First-principles data

EtOH adsorbed on amorphous SiO2 with 4.1 Si-CH3 per nm² (molecularly adsorbed at 0.69 per nm²) was studied in r2SCAN+rVV10 (remark: one small patch, and a learned potential made the glass), where its adsorption-induced deformation energy of the surface equals 0.02 eV, its deformation energy of the adsorbate equals 0.01 eV, its adsorbate-surface interaction energy E_int at the adsorbed geometry equals -0.53 eV and its nonlocal dispersion contribution to the adsorption energy equals -0.29 eV. Within r2SCAN+rVV10, ZrCp(NMe2)3 adsorbed on Si(100)-(2×1), with one Cl on each dimer atom (molecularly adsorbed at 0.85 per nm²) (remark: the gap nearly closes, so it's sensitive to the cell and method) is found to have an adsorption-induced deformation energy of the surface of 0.00 eV, a deformation energy of the adsorbate of 0.02 eV, an adsorbate-surface interaction energy E_int at the adsorbed geometry of -0.62 eV and a nonlocal dispersion contribution to the adsorption energy of -0.48 eV. EtOH adsorbed on bare monoclinic HfO2(-111) (molecularly adsorbed at 0.76 per nm²) was studied in r2SCAN+rVV10, where its adsorption-induced deformation energy of the surface equals 0.50 eV, its deformation energy of the adsorbate equals 0.24 eV, its adsorbate-surface interaction energy E_int at the adsorbed geometry equals -2.36 eV and its nonlocal dispersion contribution to the adsorption energy equals -0.30 eV. CF adsorbed on hydroxylated α-Al2O3(0001), with 15.3 bridging OH per nm² (coverage 0.73 per nm², intact) was studied in r2SCAN+rVV10, where its adsorption-induced deformation energy of the surface equals 0.41 eV, its deformation energy of the adsorbate equals 0.22 eV, its adsorbate-surface interaction energy E_int at the adsorbed geometry equals -1.75 eV, its nonlocal dispersion contribution to the adsorption energy equals -0.15 eV, its ΔE_ZPE on adsorption equals 0.06 eV and its ω_max of the adsorbate (harmonic) equals 997 cm⁻¹. Within r2SCAN+rVV10, pyridine adsorbed on TiN(111), with a full layer of O in the places of the next N (molecularly adsorbed at 1.08 per nm²) (remark: an idealized termination; a bond of the surface opens) is found to have an adsorption-induced deformation energy of the surface of 1.38 eV, a deformation energy of the adsorbate of 0.05 eV, an adsorbate-surface interaction energy E_int at the adsorbed geometry of -2.33 eV and a nonlocal dispersion contribution to the adsorption energy of -0.19 eV. MgCp2 adsorbed on Ru(0001), with a full layer of H in fcc hollows (molecularly adsorbed at 0.99 per nm²) was studied in r2SCAN+rVV10, where its adsorption-induced deformation energy of the surface equals 0.00 eV, its deformation energy of the adsorbate equals 0.00 eV, its adsorbate-surface interaction energy E_int at the adsorbed geometry equals -0.62 eV and its nonlocal dispersion contribution to the adsorption energy equals -0.45 eV. a freestanding MoS₂ monolayer with adsorbed NF₃ (molecularly adsorbed at 0.72 per nm²) was studied in r2SCAN+rVV10, where its adsorption-induced deformation energy of the surface equals 0.00 eV, its deformation energy of the adsorbate equals 0.00 eV, its adsorbate-surface interaction energy E_int at the adsorbed geometry equals -0.17 eV, its nonlocal dispersion contribution to the adsorption energy equals -0.14 eV, its ΔE_ZPE on adsorption equals 0.01 eV and its ω_max of the adsorbate (harmonic) equals 1037 cm⁻¹. B₂H₆ at the β-Si₃N₄(0001) surface with F and NH densities of 6.0 and 6.0 per nm² (molecularly adsorbed at 0.67 per nm²) was studied in r2SCAN+rVV10, where its adsorption-induced deformation energy of the surface equals 0.01 eV, its deformation energy of the adsorbate equals 0.00 eV, its adsorbate-surface interaction energy E_int at the adsorbed geometry equals -0.30 eV and its nonlocal dispersion contribution to the adsorption energy equals -0.17 eV. Zr(OEt)4 adsorbed on bare Cu(111) (molecularly adsorbed at 0.67 per nm²) was studied in r2SCAN+rVV10, where its adsorption-induced deformation energy of the surface equals 0.14 eV, its deformation energy of the adsorbate equals 1.10 eV, its adsorbate-surface interaction energy E_int at the adsorbed geometry equals -3.08 eV and its nonlocal dispersion contribution to the adsorption energy equals -1.06 eV. TaCl5 adsorbed on bare β-Ga2O3(010) (coverage 0.73 per nm², intact) was studied in r2SCAN+rVV10 (remark: partly dissociated, with a bond stretched by over 18%; the surface is metastable, as it has a lower form; at best metastable, as a reacted form is lower in r2SCAN+rVV10), where its adsorption-induced deformation energy of the surface equals 2.05 eV, its deformation energy of the adsorbate equals 4.04 eV, its adsorbate-surface interaction energy E_int at the adsorbed geometry equals -9.87 eV, its nonlocal dispersion contribution to the adsorption energy equals -0.70 eV, its ΔE_ZPE on adsorption equals 0.03 eV and its ω_max of the adsorbate (harmonic) equals 412 cm⁻¹. Within r2SCAN+rVV10, MgCp2 adsorbed on bare RuAl(110) (coverage 1.00 per nm², intact) (remark: partly dissociated, with a bond stretched by over 18%; at best metastable, as a reacted form is lower in r2SCAN+rVV10) is found to have an adsorption-induced deformation energy of the surface of 0.51 eV, a deformation energy of the adsorbate of 3.56 eV, an adsorbate-surface interaction energy E_int at the adsorbed geometry of -5.96 eV and a nonlocal dispersion contribution to the adsorption energy of -0.83 eV. Within r2SCAN+rVV10, AsH3 adsorbed on bare C54-TiSi2(001) (coverage 0.64 per nm², intact) (remark: the thin slab distorts; the surface is metastable, as it has a lower form; at best metastable, as a reacted form is lower in r2SCAN+rVV10) is found to have an adsorption-induced deformation energy of the surface of 0.01 eV, a deformation energy of the adsorbate of 0.04 eV, an adsorbate-surface interaction energy E_int at the adsorbed geometry of -1.01 eV, a nonlocal dispersion contribution to the adsorption energy of -0.20 eV, a ΔE_ZPE on adsorption of 0.06 eV and an ω_max of the adsorbate (harmonic) of 2219 cm⁻¹.